First-principles data

[SCAN] Sc2Ge2Se2S3 (P3m1) (remark: doubtful: it includes the strain energy of another functional's geometry): enthalpy of mixing ΔH_mix from the P-3m1 end members Sc2Ge2Se5 and Sc2Ge2S5 = 14.80 meV atom⁻¹
[LDA] Sc2Ge2SeS4 (P3m1) (remark: doubtful: it includes the strain energy of another functional's geometry): enthalpy of mixing ΔH_mix from the P-3m1 end members Sc2Ge2Se5 and Sc2Ge2S5 = 13.94 meV atom⁻¹